Simulation summary

IrRh4 (space group I4/m) was studied in r2SCAN meta-GGA, where its DOS(EF) equals 1.20 per eV per atom.